Simulation summary

tetragonal IrRuBaAs$_2$ (space group I-4m2) by r²SCAN → E$_{form}$ -0.82 eV/atom
monoclinic CaBa$_3$Li$_2$Si$_2$N$_6$ (space group Cc) by r²SCAN → total magnetic moment per atom 0.00 Bohr magnetons per atom
orthorhombic SnAlWTi$_5$O (space group Pmn2$_1$), (101) face by GGA-PBEsol → surface energy per unit area 2.23 J m⁻²
monoclinic InSb$_3$P$_6$O$_{24}$ (space group Pc) by HSE → total magnetic moment per atom 0.00 Bohr magnetons per atom
LiAgCd2Ga2S6 (space group Pc), (100) surface by r²SCAN (remark: may be polar) → surface energy per unit area 0.55 J m⁻²
orthorhombic Ga$_3$AsS$_3$ (space group Pmn2$_1$) by the study of doping limits (r2SCAN+rVV10, against HSE06's band edges) → p-type pinning level E$_{pin}$ − E$_{VBM}$ 1.17 eV, E$_{CBM}$ − E$_{pin}$ for n-type doping 0.49 eV, lower of the n-type and p-type doping limits 0.49 eV
monoclinic CdHgSi$_2$As$_4$ (space group Pc) by r²SCAN → hydrogenic donor binding energy 2.1 meV, effective Bohr radius of a hydrogenic donor 197.8 Å, static dielectric constant for point-charge screening 17.6
triclinic VTi$_7$MgLu$_{15}$O$_{40}$ (space group P1) by r2SCANh → crystal density 6.90 g cm⁻³
trigonal NiZn$_{18}$S$_{18}$ (space group P3m1) by HSE → mean atomic volume 19.6 Å³ per atom
orthorhombic GaNi$_3$Ge$_2$Si$_3$ (space group Imm2) by revTPSS → crystal density 6.33 g cm⁻³, DOS at the Fermi level 0.26 per eV per atom
orthorhombic SnCa$_2$SrTe$_4$ (space group Fmm2) by r²SCAN → modulus of elasticity in shear 22 GPa, modulus of elasticity 55 GPa
tetragonal AuWTa$_2$ (space group P4$_2$/mmc), (211) face by RPBE → adsorption energy of atomic hydrogen at the GGA-RPBE level -0.85 eV